tetragonal Pd5AlI2 [#139], isolated sheet, thickness 1 layer by DFT (PBE) (remark: doubtful) -> near-Fermi-level density of states (DOS, window half-width ≈ 0.2 eV) 0.449 states/eV per atom
body-centered cubic molybdenum(001) surface, 9.4 Å thin film by DFT-LDA -> near-Fermi-level density of states (DOS, window half-width ≈ 0.2 eV) 1.040 states/eV per atom
ordered W0.6Mo0.4, slab cut parallel to the (100) plane, ~13 Å slab cut parallel to the {211} planes of the cubic parent structure by DFT (PBE) -> near-Fermi-level density of states (DOS, window half-width ≈ 0.2 eV) 0.769 states/eV per atom
CrTaO4 [Cmmm], (100) surface, 6.5 Å film by DFT (PBEsol) -> near-Fermi-level density of states (DOS, window half-width ≈ 0.2 eV) 0.457 states/eV per atom, spin polarisation near the Fermi level 55.12 %, maximum site-projected spin moment 2.014 μB
orthorhombic Ga3PBi2(100) surface [#44], 6.4 Å thin film by r2SCAN+SOC (remark: doubtful) -> near-Fermi-level density of states (DOS, window half-width ≈ 0.2 eV) 0.121 states/eV per atom
ZrTiGe2 [Amm2], (010) surface, 3.9 Å film by DFT-LDA -> near-Fermi-level density of states (DOS, window half-width ≈ 0.2 eV) 1.142 states/eV per atom
MoGeSi [Cmcm], (001) surface, 7.0 Å film by optB88-vdW -> near-Fermi-level density of states (DOS, window half-width ≈ 0.2 eV) 0.702 states/eV per atom
Sn3Ge [C2/c], (001) surface, 4.0 Å film by WC (remark: doubtful) -> near-Fermi-level density of states (DOS, window half-width ≈ 0.2 eV) 0.115 states/eV per atom